formula & space group & theory & remark & total magnetic moment per atom [μB/atom] \\
\hline
Hf4TlInPbB2N & R3m & r2SCAN & - & 0.00 \\
Ga3AlO6 & P-1 & HSE06 & - & 0.00 \\
YCoAl & Pnma & r2SCAN & - & 0.00 \\
Sr2Ca2Ru2O9 & P321 & HSE06 & - & 0.00 \\
Re8Al9Ge7 & P4mm & r2SCAN & - & 0.00 \\
Ti23S25 & Pm & r2SCAN & the magnetic order is undecided & 0.03 \\
MgNiHg4 & Cmmm & r2SCAN & - & 0.00 \\
chalcopyrite InGaP2 & - & r2SCAN+rVV10 & - & 0.00 \\
AlSiTe3 & P-31m & r2SCAN+D4 & - & 0.00 \\
K2BaHgTe2 & P-3m1 & r2SCAN+rVV10 & - & 0.00 \\
Ca6Ga2As2Se5 & R3m & r2SCAN+rVV10 & - & 0.00 \\
NaSc6SiBr12 & R-3 & r2SCAN & - & 0.00 \\
La4SiTe3 & Cmmm & r2SCAN & - & 0.00 \\
Y7Cu15ZnTaO32 & P1 & r2SCAN+U & the magnetic order is undecided & 0.02 \\
Cs3Ga6IrS12 & R3 & r2SCAN & - & 0.00 \\
NbPt3 & Pmmn & r2SCAN & - & 0.00 \\
Ti11SiO24 & C2 & r2SCAN+U & - & 0.00 \\
MgCd4Se5 & I-4 & HSEsol & - & 0.00 \\
In5RhTe3O18 & C2 & r2SCAN+rVV10 & - & 0.00 \\
BaRuIrB2 & C2/c & r2SCAN & - & 0.00 \\
Ba4Sb2Te & I-42d & r2SCANh & - & 0.00 \\
Ca24Mg7PtO32 & C2/m & PBE0 & - & 0.03 \\
La5Cu3GaSi4BrF & R3m & r2SCAN+rVV10 & - & 0.00 \\
Y8(CN2)3N6 & P-31m & HSE06 & - & 0.00 \\
Cr3Si-type V3Ni & - & r2SCAN & - & 0.00 \\
Ti2VSi2 & P4/mbm & PBEsol & - & 0.00 \\
Nb2GaGe2Si & Pmma & r2SCAN & - & 0.00 \\
AgCuCdInS4 & I-4 & r2SCAN & - & 0.00 \\
LaBiAl2O6 & Imm2 & HSE06 & - & 0.00 \\
CsLaThGeS2 & P3m1 & r2SCAN+rVV10 & - & 0.00 \\
NaGdGe30Te24Se8 & Cm & r2SCAN+rVV10 & the magnetic order is undecided & 0.11 \\
Cu3S2 & R-3m & PBEsol & - & 0.00 \\